crystal; system; functional; remark; dissociation energy at 0 K [eV]
dissociation of PtBr3⁻ into PtBr2 and Br⁻ in the gas phase; -; ωB97M-V//ωB97X-D3(BJ); not checked against measurements; 2.38
the gas-phase dissociation GeCl2(NMe3)⁻ (in loosely held pieces) → GeCl(NMe3)⁻ (as loosely held pieces) + Cl; -; ωB97M-V//ωB97X-D3(BJ); not checked against measurements; 4.28
gas-phase dissociation Ru(MeCp)(NH2)⁻ → Ru(NH2) + MeCp⁻; -; ωB97M-V//ωB97X-D3(BJ); not checked against measurements; 2.97
gas-phase dissociation InMe(hfac)⁻ → In(hfac) + CH3⁻; hfac: hexafluoroacetylacetonato; ωB97M-V//ωB97X-D3(BJ); not checked against measurements; 2.98
gas-phase dissociation CrO2Me2⁺ (rearranged) → CrO2Me⁺ (rearranged) + CH3; -; ωB97M-V//ωB97X-D3(BJ); "not checked against measurements; unsure, as CCSD(T) disagrees; the double hybrid and the other functionals disagree"; 1.80
the gas-phase dissociation BrCN⁺ → CN⁺ + Br; parent molecule: cyanogen bromide; ωB97M-V//ωB97X-D3(BJ); not checked against measurements; 6.14
the gas-phase dissociation MoMeF⁺ → MoF + CH3⁺; -; ωB97M-V//ωB97X-D3(BJ); not checked against measurements; 4.24
gas-phase dissociation SnMeI⁻ → SnI⁻ + CH3; -; ωB97M-V//ωB97X-D3(BJ); not checked against measurements; 2.21
the gas-phase dissociation GeCl2(OH)⁻ → GeCl(OH) + Cl⁻; -; ωB97M-V//ωB97X-D3(BJ); not checked against measurements; 1.75
gas-phase dissociation GeMeI2⁺ → GeMeI⁺ + I; -; ωB97M-V//ωB97X-D3(BJ); not checked against measurements; 2.57
the gas-phase dissociation Zr(OMe)3(SMe)⁻ → Zr(OMe)2(SMe) + OCH3⁻; -; ωB97M-V//ωB97X-D3(BJ); "not checked against measurements; the ion is at best metastable; a dipole-bound anion wouldn't show in this basis"; 3.32
gas-phase dissociation GaMe2(O2CH)⁻ (rearranged) → GaMe(O2CH)⁻ + CH3; -; ωB97M-V//ωB97X-D3(BJ); not checked against measurements; 1.68
the gas-phase dissociation FeO2⁻ → FeO⁻ + O; -; ωB97M-V//ωB97X-D3(BJ); "not checked against measurements; unsure, as CCSD(T) disagrees; may be wrong, to judge by measurements; a ground state's spin is unsure; spin-contaminated"; 4.83
RhO⁻(g) → Rh⁻(g) + O(g); -; ωB97M-V//ωB97X-D3(BJ); "not checked against measurements; unsure, as CCSD(T) disagrees; may be wrong, to judge by measurements; an atom's spin-orbit lowering may be too small"; 4.24
TaF5(CO)⁻(g) → TaF4(CO)⁻(g) + F(g); -; ωB97M-V//ωB97X-D3(BJ); not checked against measurements; 5.49
dissociation of gaseous ScCl2(SH)⁻ into ScCl2 and SH⁻; -; ωB97M-V//ωB97X-D3(BJ); "not checked against measurements; unsure, as CCSD(T) disagrees"; 3.38